{"compound": "3C-silicon carbide", "space_group": "F-43m", "system": "substitutional F on the C site, net charge: +2, unpaired electrons: 1", "method": "DFT (r2SCAN)", "F displacement from the ideal lattice site [angstrom]": 0.30}